Q: What does r2SCAN give for grain-boundary C in bcc Mo, S3 (112)[1-10] symmetric tilt boundary (preferred interstitial site, areal solute density 1/0.73 nm⁻²) (remark: this method missed its lab check)?
A: The solute segregation energy, referenced to an interstitial site in bulk Mo (negative values favour segregation) is -1.34 eV.